Computed values

Crystal & Method & Shortest bond from adsorbate Al to surface Ir [Å] & Shortest bond from adsorbate Al to surface Al [Å] \\
\hline
atomic Al adsorbed on Al/Ir-terminated IrAl(110) & rev-vdW-DF2 & 2.41 & 2.87 \\